Computed values

| Formula | Symmetry | System | Functional | Remark | Result |
|---|---|---|---|---|---|
| hexagonal ZnS | P63mc, hexagonal | cubic stacking band of 4 layers on (0001), both boundaries taken together | PBEsol on r2SCAN geometries | not checked against measurements | planar fault energy -27.2 mJ/m² |
| the gas-phase reaction WCl5 + Si(OCH3)(OSiH3)3 → W(CH3O)Cl4 + SiCl(OSiH3)3 | - | second reactant: a molecular model of a methoxy group; surface modeled: silica | PBE0-D3(BJ)//ωB97X-D3(BJ) | not checked against measurements; strong spin-orbit coupling is left out | 298 K reaction enthalpy -25.3 kJ/mol |
| one extra H2O molecule (intact or dissociated into two OH groups) in a-InGaZnO4 (cooling rate 270 K/ps) | - | at a site beside a void where it rests at charge 0 as two hydroxyls, with O bonded to Ga at 2.04 Å, In at 2.15 Å, In at 2.27 Å, and O bonded to Zn at 2.00 Å, In at 2.22 Å, In at 2.35 Å | DD-PBE0 | a learned potential made the glass; not checked against measurements, and a related check on crystals missed; one site in one model | energy of the dissociated state (two OH groups) relative to the molecular state -0.31 eV |
| perovskite-type CaTiO3 in which lanthanum replaces 2 of the calcium atoms and gallium replaces 2 of the titanium atoms in 8 formula units | - | stress-free crystal modeled by one SQS with Pm symmetry, pseudocubic lattice constants a ≤ b ≤ c | DFT-LDA | the same calculation in r2SCAN+rVV10 missed its lab check; the perovskite cell's tilts and polarity may come from its cation order; the cell is polar, so this may be a frozen ferroelectric's response | soft-mode frequency along the a axis 86 1/cm; frequency of the soft mode polarized along b 81 1/cm; soft-mode frequency ωs in the c direction 136 1/cm; soft-mode fraction of the ionic dielectric tensor component ε_ion,aa 0.32; proportion of the ionic dielectric response along b arising from the soft phonon 0.12; c-axis soft-mode contribution normalized to the c-axis ionic dielectric constant 0.21 |
| NbCl5 adsorbed at the bare (-111) face of monoclinic ZrO2 | - | molecularly adsorbed at 0.75 per nm² | r2SCAN+rVV10 | - | surface deformation energy 1.75 eV; E_def(adsorbate) 1.72 eV; adsorbate-surface interaction energy E_int at the adsorbed geometry -6.83 eV; dispersion component of the adsorption energy from the nonlocal correlation functional -0.67 eV; ΔZPE_ads 0.02 eV; highest normal-mode wavenumber of the adsorbate in the harmonic approximation 396 1/cm |
| hexagonal wurtzite Al0.67Sc0.33N(0001) slab between the Ti-terminated (111) surfaces of two TiN electrodes shorted together | - | idealized single-domain stack with sharp interfaces, film of 10 cation planes with minority cations ordered in zigzag chains, its in-plane lattice imposed on TiN (NaCl prototype) | LDA on r2SCAN+rVV10 geometries | not checked against measurements; the electrode is strained by up to 5.6% | electric field across the film thickness (negative when opposing the polarisation) 4.2 MV/cm |
| Ruddlesden-Popper-type Sr2TiO4 with 1 K and 1 Ta substituting for Sr and Ti, respectively, per 4 formula units | - | lowest arrangement found, stress-free, space group Pmm2, the ideal Ruddlesden-Popper cell's axes a ≤ b, single domain at 0 K and fixed strain | DFT (PBEsol) | the same calculation in r2SCAN+rVV10 missed its lab check; the cell is polar, so this may be a frozen ferroelectric's response | average static dielectric constant 96.5; static k-value in the a direction 136; static εr along b 136; static permittivity εc 17.5 |
| amorphous In-Ga-Zn oxide (In:Ga:Zn = 1:4:1) | - | Ga atom (bonded to 4 O; 3.14 Å from the defect) at interstitial H (charge -1; as H on metal; nearest metals Ga at 1.6 Å, Ga at 1.7 Å, Ga at 2.9 Å, Ga at 3.1 Å and Ga at 3.2 Å) | DFT (r2SCAN) | not checked against measurements; a learned potential made the glass; usually not the lowest form at this charge; without the cell's charged background, about 0.2 eV higher per unit of positive charge; with the core hole its sign may differ | initial-state Ga 1s core-level shift (CLS) from the mean Ga binding energy in the defect-free film -0.37 eV; Ga 1s binding energy shift without final-state effects, relative to the same atom in the absence of the defect -0.74 eV |
| HfO2 | Pca21 | vacancy of Hf, net spin 0 μB at charge 0 and 1 μB at charge -1 | hybrid DFT (HSE06) | the same atoms are lower as another defect | mass-weighted displacement ΔQ between charge states 0 and -1 6.40 amu^½ Å; maximum ionic displacement between the 0 and -1 charge states 1.05 Å |
| Al(N(CH3)2)Cl2/IrAl(110) (Al/Ir-terminated) | - | - | detailed balance with unit sticking on RPBE//rev-vdW-DF2 | the same calculation in rev-vdW-DF2 missed its lab check on binding energies | log10 of the rate constant for desorption in s⁻¹ at 200 °C 6.6; log10 of the rate constant for desorption in s⁻¹ at 300 °C 8.6; log10 of the rate constant for desorption in s⁻¹ at 400 °C 10.0 |
| sixth transition state in the aqueous cleavage of the Si-N bond of Si(NH2)2F-NHSiH3 (a cluster model of silicon nitride) by HF | - | 4 further explicit waters, etchant at 1 mol/L, associative path; at this point: Si-N breaks | ωB97M-V/SMD//B3LYP-D4 | - | Wiberg bond order (WBO) of the silicon–nitrogen bond to the leaving group 0.15; intrinsic atomic orbital (IAO) charge on the Si center 1.87 e; IAO partial charge of the leaving nitrogen atom -0.99 e |
| β-Si3N4 | - | Fe substitutional on Si (Fe_Si), q = -2, S = 4/2, without phonon–carrier scattering, n_def = 1×10²⁰ cm⁻³ | HSE06 (partly with r2SCAN force constants) + T-matrix and Boltzmann transport | the same calculation in r2SCAN missed its lab check on dopants that give free carriers; the defect's scattering is probably a little low; leaves out scattering by the defect's spin or reorientation; this method makes the pure crystal's conductivity far too high | average inverse relaxation time for phonon-defect scattering at 2 THz 1.8 ns⁻¹; average inverse relaxation time for phonon-defect scattering at 3 THz 40 ns⁻¹; average inverse relaxation time for phonon-defect scattering at 4 THz 240 ns⁻¹; average inverse relaxation time for phonon-defect scattering at 6 THz 230 ns⁻¹; average inverse relaxation time for phonon-defect scattering at 8 THz 190 ns⁻¹; average inverse relaxation time for phonon-defect scattering at 12 THz 150 ns⁻¹ |
| the reaction Ti(CH3CH(CH3)O)4(g) + 3 SiH3Cl(g) → TiSi2(s) + SiHCl3(g) + 4 CH3C(CH3)O(g) + 6 H2(g) | - | - | rev-vdW-DF2 | this method missed its lab check, putting depositions too far uphill | reaction energy from total electronic energies 5.00 eV; Gibbs free energy of reaction at 200 °C and 1 bar partial pressure of each gas -0.38 eV; Gibbs free energy of reaction at 300 °C and 1 bar partial pressure of each gas -1.33 eV; Gibbs free energy of reaction at 400 °C and 1 bar partial pressure of each gas -2.28 eV |
| amorphous oxide of Ga and Zn in the atomic ratio 2:1 | - | Ga atom (bonded to 4 O and 1 H; to 4 O without the defect; 1.94 Å from the defect) at an O vacancy holding two H (charge 0; as two H on metals; the missing O was bonded to 3 Ga; nearest metals Ga at 1.9 Å, Ga at 2.0 Å, Ga at 2.4 Å, Ga at 3.3 Å and Ga at 3.4 Å) | DFT (r2SCAN) | not checked against measurements; a learned potential made the glass; with the core hole its sign may differ | initial-state Ga 1s core-level shift (CLS) from the mean Ga binding energy in the defect-free film 0.42 eV; Ga 1s binding energy shift without final-state effects, relative to the same atom in the absence of the defect 0.15 eV |
| the gas-phase dissociative ionization e⁻ + RuH2 → RuH + H⁺ + 2 e⁻ | - | - | PBE0-D3(BJ)//ωB97X-D3(BJ) | not checked against measurements | thermochemical reaction threshold ΔE(0 K) 16.14 eV |
| the reaction AlCpCl2* → AlCl2* + (Cp)* on Al/Ni-terminated NiAl(110) | - | - | optB88-vdW//rev-vdW-DF2 | this method puts whole depositions too far uphill | reaction energy for separately adsorbed reactants and products 0.22 eV |
| reaction TaBr* + H* → Ta* + HBr* on N-terminated ε-TaN(10-11) | - | - | RPBE//rev-vdW-DF2 | a much lower path may exist; no saddle, and the path may rise further | barrier along the proposed path, relative to the separately adsorbed reactants 3.95 eV |
| LaRhIn | P-62m | r2SCAN structure | PBEsol + Boltzmann transport with a constant relaxation time | the same calculation in r2SCAN missed its lab check on Hall coefficients for a constant mean free path; a component's sign depends on the scattering that is assumed | ordinary RH at 295 K (H ∥ a, low-field limit, negative if electron-like) -2.74 ×10⁻¹⁰ m³/C; ordinary Hall coefficient R0 in the low-field limit (T = 295 K, H ∥ c, negative for electrons) -3.35 ×10⁻¹⁰ m³/C; orientationally averaged weak-field ordinary Hall coefficient at 295 K -2.94 ×10⁻¹⁰ m³/C |
| hexagonal wurtzite Al0.67Sc0.33N(0001) slab between the V-terminated (111) surfaces of two VN electrodes shorted together | - | thickness 8 cation layers, zigzag-chain ordering of the minority cation, B1-VN strained to the film's in-plane lattice, single domain, abrupt interfaces, P pointing from the first layer to the last | r2SCAN+rVV10 | not checked against measurements; an electrode reconstructed | N(EF) in cation plane 1 0.043 per eV per cation; N(EF) in cation plane 2 0.0044 per eV per cation; N(EF) in cation plane 3 0.00046 per eV per cation; N(EF) in cation plane 4 8.8e-05 per eV per cation; N(EF) in cation plane 5 0.00021 per eV per cation; N(EF) in cation plane 6 0.0013 per eV per cation |
| reaction Ni(CH2CHCH2)(Cp)* → Ni(CH2CHCH2)* + (Cp)* on Ni/Si-terminated NiSi(111) | - | - | harmonic transition-state theory on RPBE//rev-vdW-DF2 | DFT didn't follow the whole path | log10 kf(200 °C) in s⁻¹ 8.7; log10 kf(300 °C) in s⁻¹ 9.5; log10 kf(400 °C) in s⁻¹ 10.1; log10(k_rev/s⁻¹) at 300 °C, per site at unit coverages -6.9; base-10 logarithm of the reactive sticking coefficient at 300 °C -4.5 |
| SiCl4 on Si-terminated hexagonal MoSi2(10-11) | - | - | RPBE//rev-vdW-DF2 | the same calculation in rev-vdW-DF2 missed its lab check | surface binding energy of the adsorbate, Eb (negative if bound) 0.22 eV; ΔE_form with HCl, SiH4 and H2 gases as the energy reference -2.53 eV |
| one He atom on free-standing pristine monolayer 1H-WSe2 | - | - | transition-state theory on r2SCAN+rVV10 | not checked against measurements; the top may be in a higher spin state; rough, by a factor of ten or more; no tunnelling | log10(k/s⁻¹) for crossing the permeation barrier, per pore, from the gas at 1 bar and 25 °C -79.8; log₁₀ of the preexponential factor A in s⁻¹ for crossing the membrane, per opening, from gas at 25 °C and 1 bar 5.7; log10(k/s⁻¹) for crossing the permeation barrier, per pore, from the gas at 1 bar and 400 °C -31.7; log₁₀ of the preexponential factor A in s⁻¹ for crossing the membrane, per opening, from gas at 400 °C and 1 bar 6.2 |
| IrBi2 | P21/c | r2SCAN structure, axes b < a < c | LAK + Boltzmann transport with a constant relaxation time | the same calculation in r2SCAN missed its lab check on Hall coefficients for a constant mean free path; without dispersion, so weakly bound layers or chains may lie too far apart; its Fermi surface is small, so slight doping could change this greatly; so anisotropic that a polycrystal's value can lie far from the mean | orientationally averaged weak-field ordinary Hall coefficient at 295 K 9.72 ×10⁻¹⁰ m³/C |
| monoclinic ZrHfO4 | Pc, monoclinic | Ga substitutional on Hf (Ga_Hf), overall spin moment 0 μB when the defect charge is -1, 1 μB when it is -2 | DD-r2SCAN | one charge is never the lowest (negative U); such values missed their lab check | energy released on relaxing charge state -1 from the equilibrium geometry of charge state -2 to its own 1.51 eV; Huang–Rhys factor in charge state -1, starting from the geometry of charge state -2 38; effective phonon energy at charge -1, -1/-2 configuration coordinate 35 meV; effective phonon energy at charge -2, -1/-2 configuration coordinate 29 meV |